{"compound": "ScB4", "space_group": "#127", "method": "DFT (r2SCAN)", "lattice parameter a [Å]": 6.933, "unit cell dimension c [Å]": 3.904, "density [g/cc]": 3.122, "avg. NN distance r_NN [Å]": 1.848, "separation of the closest pair of atoms [Å]": 1.577}
{"compound": "ordered In0.125Al0.875As", "space_group": "#25", "system": "neutral point defect Va_As (site 2 of 6), 32-atom cell, chemical potentials of the pure elements", "method": "DFT (LDA)", "remark": "doubtful: it includes the strain energy of another functional's geometry", "ΔE_f [eV]": 4.40}
{"compound": "CuNiTe", "space_group": "#129", "system": "(001) surface plane, t_film = 11.5 Å", "method": "PET-OMat-S (machine-learned potential)", "surface formation energy [J m⁻²]": 0.42}
{"compound": "ThBrCl", "space_group": "#11", "system": "point defect S_Br, 1-in-8 replacement", "method": "optB86b-vdW", "electronic DOS in a window of about ±0.4 eV centered on the Fermi energy [states/eV per atom]": 0.484}
{"compound": "PbMgSSe", "space_group": "#187", "method": "DFT (r2SCAN)", "hole effective mass (harmonic mean over directions) [m_0]": 0.341}
{"compound": "9R-BaGeO3", "method": "DFT (PBEsol)", "Debye characteristic temperature from elastic data [K]": 457.2}
{"compound": "InZnSr6", "space_group": "#12", "system": "neutral point defect Sr_In, calculated in a cell of 32 atoms", "method": "hybrid DFT (HSE06)", "remark": "doubtful: the average over energy may be far from the value at the Fermi level itself, and can even change the other way", "electronic DOS in a window of about ±0.4 eV centered on the Fermi energy [states/eV per atom]": 0.817}
{"compound": "CrNiF6", "space_group": "R-3", "method": "N12-SX", "calculated energy of the lowest unoccupied state relative to the highest occupied state [eV]": 2.555, "largest atomic spin magnetic moment [Bohr magnetons]": 1.776}
{"compound": "Fe2PtPd", "space_group": "P4/mmm", "system": "(110) surface, 5.7 Å film", "method": "DFT (PBEsol)", "work function φ [eV]": 4.92}
{"compound": "VMoWSe6", "system": "two-dimensional (2D) nanosheet", "method": "hybrid DFT (HSE06)", "calculated maximum bandgap in the neighbourhood of the Fermi energy [eV]": 0.777, "calculated energy of the lowest unoccupied state relative to the highest occupied state [eV]": 0.777, "largest atomic spin magnetic moment [Bohr magnetons]": 1.240}
{"compound": "Ba2SeTe", "space_group": "Pmmn", "system": "(010) surface, 10.2 Å film", "method": "DFT (LDA)", "calculated VBM–CBM gap [eV]": 2.01}
{"compound": "GaInNAs", "space_group": "#8", "system": "(010) surface plane, t_film = 5.5 Å", "method": "hybrid DFT (HSE06)", "calculated minimum direct band gap [eV]": 1.048}
{"compound": "AgCu4Sn", "space_group": "F-43m", "method": "LAK", "electronic DOS in a window of about ±0.4 eV centered on the Fermi energy [states/eV per atom]": 0.362}
{"compound": "Mg2CaAsSb", "space_group": "#156", "system": "(11-20) surface plane, t_film = 9.0 Å", "method": "hybrid DFT (HSE06)", "avg. NN distance r_NN [Å]": 2.741, "film thickness measured between the outermost atomic centers [Å]": 7.384, "separation of the closest pair of atoms [Å]": 2.613}
{"compound": "hexagonal La2O3", "space_group": "#164", "system": "point defect Sc_La, 1-in-18 replacement", "method": "DFT (r2SCAN)", "remark": "doubtful", "substitutional energy [eV]": 0.31}
{"compound": "Ti2Nb4Co7", "space_group": "R3m", "system": "Hf substituting for Ti (15-fold site), 1 in 8", "method": "r2SCAN+rVV10", "remark": "doubtful: it includes the strain energy of another functional's geometry", "substitutional energy [eV]": 0.05}
{"compound": "Al4RuMo", "space_group": "#65", "system": "(010) surface plane, t_film = 4.2 Å", "method": "LDA (VWN)", "electronic DOS in a window of about ±0.2 eV centered on the Fermi energy [states/eV per atom]": 0.161}
{"compound": "Pd4PtMg", "space_group": "#65", "method": "MACE-MPA-0 (machine-learned potential)", "bulk modulus B_0 [GPa]": 137}
{"compound": "TaHf3Sc4N8", "space_group": "#166", "system": "point defect O_N (next to 3 Hf and 3 Sc), 1-in-16 replacement", "method": "DFT (r2SCAN)", "lattice parameter a [Å]": 6.335, "unit cell dimension c [Å]": 15.58, "mean distance between the dopant and its 6 nearest neighbours [Å]": 2.282, "relative change in mean atomic volume [%]": -0.116}
{"compound": "Au2Ca2Ba", "space_group": "#139", "method": "DFT (PBEsol)", "remark": "without LO-TO splitting", "highest optical phonon frequency at Γ [cm⁻¹]": 227}
{"compound": "RuWTa4", "system": "film, in (110) orientation,, thickness ≈ 9 Å", "method": "DFT (r2SCAN)", "electronic DOS in a window of about ±0.2 eV centered on the Fermi energy [states/eV per atom]": 0.728}
{"compound": "Zn4Au3PdBa2", "space_group": "#115", "method": "r2SCAN+SOC", "electronic DOS in a window of about ±0.4 eV centered on the Fermi energy [states/eV per atom]": 0.437}
{"compound": "CaRhZn", "space_group": "Pnma", "system": "(010) surface, 4.4 Å film", "method": "DFT (r2SCAN)", "avg. NN distance r_NN [Å]": 2.569, "film thickness measured between the outermost atomic centers [Å]": 2.585, "separation of the closest pair of atoms [Å]": 2.445}
{"compound": "Ag3K3Sb2", "space_group": "#166", "system": "neutral point defect K_i, 32-atom cell, chemical potentials of the pure elements", "method": "DFT (r2SCAN)", "ΔE_f [eV]": 1.03}